Computed values

Task: estimate the PBE+U result for MnBi2O4 in P4/ncc.
Answer: formation energy -1.68 eV per atom

Task: estimate the DFT-LDA result for Zn4SSe3 in Cm.
Answer: formation energy -0.72 eV per atom

Q: What does DFT (PBE) give for Hf3TiS8 in P-4m2?
A: The formation energy is -1.21 eV per atom.

Q: What does MS2 give for Ti2HfCN2 in P-3m1 (remark: doubtful: it includes the strain energy of another functional's geometry)?
A: The formation energy is -1.52 eV per atom.

Task: estimate the DFT-LDA result for Sc4In3AlN8 in #6 (remark: doubtful: it includes the strain energy of another functional's geometry).
Answer: formation energy -1.33 eV per atom

Q: What does DFT-LDA give for Cd5S2SeTe2 in I-4m2?
A: The formation energy is -0.47 eV per atom.

Task: estimate the PET-MAD-S 1.6 (machine-learned potential) result for CsSnBrCl2 perovskite in #123.
Answer: formation energy -1.59 eV per atom

Task: estimate the DFT (PBE) result for GdErV2O8 in #119.
Answer: formation energy -2.94 eV per atom

Task: estimate the DFT (PBE) result for ordered Ga0.5In0.5N in #156.
Answer: formation energy -0.13 eV per atom

Q: What does DFT (PBEsol) give for Co3Au3Sn2 in R-3m?
A: The formation energy is 0.14 eV per atom.

Q: What does DFT (PBE) give for MgZnGeSe4 in #12?
A: The formation energy is -0.46 eV per atom.

Task: estimate the DFT-LDA result for ZnIn2P2I2 in #160.
Answer: formation energy -0.26 eV per atom

Task: estimate the PET-OMat-S (machine-learned potential) result for AgSb2GaSe5 in P3m1 (remark: doubtful: it includes the strain energy of another functional's geometry).
Answer: formation energy -0.24 eV per atom

Q: What does PET-OMat-S (machine-learned potential) give for Pb3Zn2S3Se2 in #8?
A: The formation energy is -0.55 eV per atom.

Q: What does DFT (PBE) give for Fe2CoPt2Cu3 in Pmm2 (remark: doubtful: it includes the strain energy of another functional's geometry)?
A: The formation energy is -0.02 eV per atom.

Q: What does SevenNet-l3i5 (machine-learned potential) give for Mn6IrCoN2 in #225?
A: The formation energy is -0.10 eV per atom.

Q: What does DFT (PBE) give for LaYSc2O6 in #164 (remark: doubtful: it includes the strain energy of another functional's geometry)?
A: The formation energy is -3.54 eV per atom.

Task: estimate the AM05 result for LiAgF2 in #8 (remark: doubtful: it includes the strain energy of another functional's geometry).
Answer: formation energy -1.90 eV per atom

Task: estimate the PET-OMat-S (machine-learned potential) result for La2Ir2I in #194.
Answer: formation energy -1.05 eV per atom

Q: What does rev-vdW-DF2 give for ordered Cd0.5Mg0.5S in #187?
A: The formation energy is -0.87 eV per atom.

Measurements on GeO2 (amorphous) find a formation enthalpy of -128.3 kcal/mol, or -1.855 eV/atom (298 K, glass).
Task: estimate the DFT (PBE) result for GeO2 in #181.
Answer: formation energy -1.48 eV per atom

Task: estimate the DFT (PBEsol) result for Hf4CN3 in #166.
Answer: formation energy -1.77 eV per atom

Task: estimate the vdW-DF-C09 result for WZrSe4 in #156.
Answer: formation energy -0.78 eV per atom

Task: estimate the DFT-LDA result for Mg6SnSb in #38.
Answer: formation energy -0.07 eV per atom